## SeTeW, two-dimensional (2D) nanosheet, strained +2.4% along both in-plane axes
HSE06@PBE results
ionization potential (IP): 5.05 eV

## Sb2SnTe4, two-dimensional (2D) nanosheet
r2SCAN results
ionization potential (IP): 4.87 eV

## Ga2TeSe, sheet, +2% uniaxial strain along a shortest lattice vector, other dimensions held
PBE results
remark: doubtful
ionization potential (IP): 5.64 eV

## Sb2Se3, sheet, +2% biaxial strain in its plane
MS2 results
ionization potential (IP): 5.38 eV